Simulation summary

Mn2HF3 [C222] | r2SCAN+U | calculated density 3.31 g cm⁻³ | energy relative to competing phases 72 meV per atom
Co2InNb2Sb [P-4m2] | r2SCAN+rVV10 | calculated density 8.70 g cm⁻³ | energy relative to competing phases -4 meV per atom | atomisation energy per atom 5.09 eV/atom
Al2MoO6 [P42/mnm] | r2SCAN+U | calculated density 4.73 g cm⁻³ | energy relative to competing phases 51 meV per atom
AcI2 [I4/mmm] | rev-vdW-DF2 | calculated density 7.00 g cm⁻³ | energy relative to competing phases 12 meV per atom | total DOS at the Fermi energy 0.32 per eV per atom